DFT results

Task: estimate the HSE06 ΔSCF on r2SCAN geometries result for a Zn atom (neighbours O at 1.93, 1.99 and 2.00 Å; H at 1.66 Å; nearest metal Zn at 2.58 Å; 1.66 Å from the defect) at an O vacancy holding one H (charge -1; as H on metal; the missing O was bonded to 1 In, 1 Ga and 1 Zn; nearest metals In at 1.7 Å, Ga at 1.8 Å, Zn at 2.1 Å, Zn at 2.8 Å and Ga at 3.1 Å) in amorphous phase of InGaZnO$_4$ (3 K/ps quench) (remark: not checked against measurements; a learned potential made the glass; metals trap two of the electrons, and in HSE06 such forms are almost never as stable as charge +1; without the cell's charged background, about 0.2 eV higher per unit of positive charge).
Answer: Zn 2p XPS binding energy shift vs. the mean over Zn atoms in the defect-free film 0.00 eV